barium platinum sulfide (Ba6Pt2S) (R-3, #148); r2SCAN meta-GGA; heat of formation -0.94 eV/atom
Y2FeIrGa4 intermetallic (Amm2, #38); r2SCAN meta-GGA; magnetization M 0.00 μ_B/atom
platinum gold fluoride (PtAuF6) (P-1, #2); HSE06 hybrid DFT; calculated energy gap 2.47 eV
Rb2CuICl3 (Aea2, #41); r2SCAN+rVV10 shifted to the HSE06 gap; calculated onset–gap separation (E_onset − E_gap) 0.13 eV; threshold energy for direct absorption of 10 per micrometer 2.76 eV; direct absorption coefficient at 589 nm 0.00 per μm; ideal PCE at 0.5 μm absorber thickness (direct transitions only) 12.0 %
Cs2CeI2Br4 (I4/mmm, #139); r2SCAN + spin-orbit coupling; VB spin splitting 0.00 meV; valence-band spin-splitting strength αv 0.00 eV Å; conduction-band spin splitting Δc 0.00 meV; CB spin-splitting coefficient α 0.00 eV Å
Mg6ZnIn3 intermetallic (P2_1/m, #11); r2SCAN meta-GGA; principal EFG component Vzz at the Zn site 1.30 ×10²¹ V/m²; EFG asymmetry parameter η at the Zn site 0.81; magnitude of CQ(Zn) 3.83 MHz; max. NQR freq. (Zn) 1.05 MHz
Cs3HS2O8 (C2/m, #12); r2SCAN meta-GGA; conduction-band effective mass at 17° from [10−1] 0.43 m_e; conduction-band effective mass normal to that direction 0.52 m_e
potassium sodium iodide (K2Na3I5) (C2/m, #12); r2SCAN+rVV10; heat of formation -1.53 eV/atom